Calculated properties

r²SCAN predicts that lanthanum copper oxide (LaCuO2) [P63/mmc, no. 194] has a shear modulus of 26.6 GPa, an elastic modulus (E) of 73.8 GPa, a Poisson's ratio ν of 0.39, a ρ of 5.38 g cm⁻³, a bulk modulus B of 107 GPa and an AU of 3.5. Experiment gives LaCuO2 (delafossite, rhombohedral, R-3m) a bulk modulus of 154 GPa (powder, high-pressure XRD).
r²SCAN predicts that scandium magnesium copper germanide (Sc3Mg3CuGe2) [P-62m, no. 189] has a shear modulus of 58.1 GPa, an elastic modulus (E) of 140 GPa, a Poisson's ratio ν of 0.20, a ρ of 4.06 g cm⁻³, a bulk modulus B of 78.8 GPa and an AU of 0.50.
r²SCAN gives copper gallium aluminum selenide (Cu2GaAlSe4) [I-4, no. 82] a shear modulus of 31.9 GPa, an elastic modulus (E) of 83.1 GPa, a Poisson's ratio ν of 0.30, a ρ of 5.16 g cm⁻³, a bulk modulus B of 70.9 GPa and an AU of 0.78.
r²SCAN gives strontium rhodium boride (Sr3Rh8B6) [Fmmm, no. 69] a shear modulus of 92.7 GPa, an elastic modulus (E) of 236 GPa, a Poisson's ratio ν of 0.27, a ρ of 8.05 g cm⁻³, a bulk modulus B of 173 GPa and an AU of 0.11.
r²SCAN predicts that BK2LiO3 [C2, no. 5] has a shear modulus of 20.2 GPa, an elastic modulus (E) of 53.4 GPa, a Poisson's ratio ν of 0.32, a ρ of 2.53 g cm⁻³, a bulk modulus B of 47.6 GPa and an AU of 0.84. As measured, it has a density of 2.5 g/cm³ (single crystal, calculated from the measured cell, X-ray diffraction).
r²SCAN predicts that SrZrTeO6 [P312] has a shear modulus of 44.0 GPa, an elastic modulus (E) of 114 GPa, a Poisson's ratio ν of 0.30, a ρ of 4.99 g cm⁻³, a bulk modulus B of 83.1 GPa and an AU of 1.1.
r²SCAN+U predicts that MgNiGe2O6 [C2/c] has a shear modulus of 52.2 GPa, an elastic modulus (E) of 137 GPa, a Poisson's ratio ν of 0.31, a ρ of 4.60 g cm⁻³, a bulk modulus B of 121 GPa and an AU of 0.42.
r²SCAN predicts that intermetallic Ta3Nb2Au [P4/mmm, no. 123] has a shear modulus of 53.5 GPa, an elastic modulus (E) of 147 GPa, a Poisson's ratio ν of 0.38, a ρ of 14.3 g cm⁻³, a bulk modulus B of 197 GPa and an AU of 0.14.
r²SCAN gives Lu3Cu4Si4 [Immm] a shear modulus of 89.6 GPa, an elastic modulus (E) of 216 GPa, a Poisson's ratio ν of 0.20, a ρ of 8.51 g cm⁻³, a bulk modulus B of 122 GPa and an AU of 0.08.
r²SCAN gives intermetallic Zr10Bi7 [P-31m, no. 162] a shear modulus of 43.3 GPa, an elastic modulus (E) of 114 GPa, a Poisson's ratio ν of 0.32, a ρ of 9.75 g cm⁻³, a bulk modulus B of 103 GPa and an AU of 0.28.
r²SCAN gives BaO7P2Sr [Pnma, no. 62] a shear modulus of 30.9 GPa, an elastic modulus (E) of 79.3 GPa, a Poisson's ratio ν of 0.29, a ρ of 3.88 g cm⁻³, a bulk modulus B of 61.0 GPa and an AU of 0.11.
r²SCAN predicts that intermetallic Sc3RuZn2 [P4/mmm, no. 123] has a shear modulus of 53.0 GPa, an elastic modulus (E) of 135 GPa, a Poisson's ratio ν of 0.27, a ρ of 5.70 g cm⁻³, a bulk modulus B of 97.3 GPa and an AU of 0.35.